Computed values

## Cs (Fm$\bar{3}$m), ISPIN = 1
r²SCAN+rVV10 results
formation enthalpy: 0.00 eV per atom